Calculated properties

Calculations on the Pt-In-Ga compound Pt2In3Ga [Pn-3m, no. 224] with mBEEF (remark: doubtful) yield a D(E) averaged from about 0.4 eV below to about 0.4 eV above EF of 0.341 states/eV per atom.

With hybrid DFT (HSE06), we obtain for the Sc-Hf-Tl-In compound Sc4Hf2TlIn [P4/mmm, no. 123] (1 + 1 superlattice) a D(E) averaged from about 0.4 eV below to about 0.4 eV above EF of 0.755 states/eV per atom.

Calculations on Sc2GeS [R-3m, no. 166] with SCAN+rVV10 yield a D(E) averaged from about 0.4 eV below to about 0.4 eV above EF of 0.321 states/eV per atom.

With HISS, we obtain for CoAgCu4 [C2/m] (2 + 2 superlattice) a D(E) averaged from about 0.4 eV below to about 0.4 eV above EF of 0.241 states/eV per atom, a spin polarisation in the vicinity of the Fermi level of -5.87 % and a maximum atom-resolved spin moment of 1.935 μ_B.

Calculations on NbMoAs4 [P2/c] (2 + 2 superlattice) with DFT (r2SCAN) yield a D(E) averaged from about 0.4 eV below to about 0.4 eV above EF of 0.355 states/eV per atom.

With OFR2, we obtain for molybdenum arsenide (MoAs) [P-6m2, no. 187] a D(E) averaged from about 0.4 eV below to about 0.4 eV above EF of 0.479 states/eV per atom.

With DFT (r2SCAN), we obtain for magnesium niobium carbide (MgNb2C) [R-3m, no. 166] a D(E) averaged from about 0.4 eV below to about 0.4 eV above EF of 0.549 states/eV per atom.

Calculations on the Ni-Pd-Sn compound Ni3Pd3Sn2 [Pmm2, no. 25] (1 + 1 superlattice) with TPSS yield a D(E) averaged from about 0.4 eV below to about 0.4 eV above EF of 0.720 states/eV per atom.

With r2SCAN+rVV10, we obtain for BaNiS3 [P63/mmc] (remark: doubtful: the average over energy may be far from the value at the Fermi level itself, and can even change the other way) a D(E) averaged from about 0.4 eV below to about 0.4 eV above EF of 0.362 states/eV per atom.

With DFT (r2SCAN), we obtain for the Mn-Nb-Co compound MnNbCo4 [F-43m, no. 216] (1 + 1 superlattice) a D(E) averaged from about 0.4 eV below to about 0.4 eV above EF of 0.896 states/eV per atom, a spin polarisation in the vicinity of the Fermi level of -49.40 % and a maximum atom-resolved spin moment of 3.638 μ_B.

Calculations on Pd4Al3Ga3 [P2/m] (1 + 1 superlattice) with SOGGA yield a D(E) averaged from about 0.4 eV below to about 0.4 eV above EF of 0.250 states/eV per atom.

Calculations on Hf4Ga2BC [R3m, no. 160] (1 + 1 superlattice) with hybrid DFT (HSE06) yield a D(E) averaged from about 0.4 eV below to about 0.4 eV above EF of 0.382 states/eV per atom.

Calculations on copper nickel zinc germanide (CuNiZn2Ge) [P2/m, no. 10] (1 + 1 superlattice) with hybrid DFT (HSE06) yield a D(E) averaged from about 0.4 eV below to about 0.4 eV above EF of 0.213 states/eV per atom.

With r2SCAN+rVV10, we obtain for the Ca-Cd-Sn-Pb compound Ca4CdSnPb [R-3m, no. 166] (2 + 2 superlattice) a D(E) averaged from about 0.4 eV below to about 0.4 eV above EF of 0.230 states/eV per atom.

With DFT (r2SCAN), we obtain for NbMoB4 [P6/mmm] (2 + 2 superlattice) a D(E) averaged from about 0.4 eV below to about 0.4 eV above EF of 0.407 states/eV per atom.

Calculations on Ta2Nb2Mn3Fe [Pmm2] (4 + 4 superlattice) with DFT (PBEsol) yield a D(E) averaged from about 0.4 eV below to about 0.4 eV above EF of 0.656 states/eV per atom and a spin polarisation in the vicinity of the Fermi level of 24.21 %.

Calculations on the Ru-Co-Cu-Al compound RuCoCuAl [P4mm, no. 99] with DFT (r2SCAN) yield a D(E) averaged from about 0.4 eV below to about 0.4 eV above EF of 0.781 states/eV per atom, a spin polarisation in the vicinity of the Fermi level of -58.35 % and a maximum atom-resolved spin moment of 1.402 μ_B.

Calculations on ScGaGeTe [P2/m, no. 10] (1 + 1 superlattice) with SCAN yield a D(E) averaged from about 0.4 eV below to about 0.4 eV above EF of 0.390 states/eV per atom.

Calculations on MgCdCo2Ni2In2 [P-4m2] (1 + 1 superlattice) with DFT-LDA yield a D(E) averaged from about 0.4 eV below to about 0.4 eV above EF of 0.646 states/eV per atom and a maximum atom-resolved spin moment of 0.000 μ_B.

Calculations on the Mg-Au-Al compound MgAu2Al [P63/mmc, no. 194] with PBEsol+D3(BJ) yield a D(E) averaged from about 0.4 eV below to about 0.4 eV above EF of 0.203 states/eV per atom.

With DFT (r2SCAN), we obtain for the Ti-Cu compound TiCu2 [P6/mmm, no. 191] a D(E) averaged from about 0.4 eV below to about 0.4 eV above EF of 0.678 states/eV per atom.

Calculations on cobalt zirconium silicide (Co2ZrSi2) [I4/mmm, no. 139] with rSCAN yield a D(E) averaged from about 0.4 eV below to about 0.4 eV above EF of 0.510 states/eV per atom.

With v2-sregTM, we obtain for the Pt-Cu compound PtCu3 [I4/mmm, no. 139] a D(E) averaged from about 0.4 eV below to about 0.4 eV above EF of 0.318 states/eV per atom.

With r2SCAN+D3(BJ), we obtain for copper thallium indium selenide (Cu2TlInSe4) [I-4, no. 82] (1 + 1 superlattice) a D(E) averaged from about 0.4 eV below to about 0.4 eV above EF of 0.147 states/eV per atom.